First-principles data

Crystal & Symmetry & Functional & Result \\
\hline
MgZnGe2O6 & C2/c & GGA-PBEsol & mean interatomic distance between magnesium and its 6 nearest neighbouring atoms 2.086 Å; mean interatomic distance between zinc and its 6 nearest neighbouring atoms 2.138 Å \\
monoclinic MgSiO₃ (magnesium metasilicate) & C2/m, no. 12 & GGA-PBEsol & mean interatomic distance between magnesium and its 6 nearest neighbouring atoms 2.076 Å \\